Crystal  Space group  Case  Method  Remark  Result
SrCu2SiS3Se  P1  +1.6% biaxial strain in the (001) plane, other dimensions held  r2SCAN+D4  -  orientationally averaged electronic relative permittivity εr,∞ 5.866; directionally averaged long-wavelength refractive index 2.422
Ca2ZnAsSb  Cmc2_1  -  r2SCAN  doubtful  orientationally averaged electronic relative permittivity εr,∞ 10.29; directionally averaged long-wavelength refractive index 3.208
BaSr4O5  C2/m  -  PBEsol  -  orientationally averaged electronic relative permittivity εr,∞ 3.974; directionally averaged long-wavelength refractive index 1.994
YLuNb2O8  I-4  -  PBEsol  -  orientationally averaged electronic relative permittivity εr,∞ 4.955; directionally averaged long-wavelength refractive index 2.226; ne − no -0.071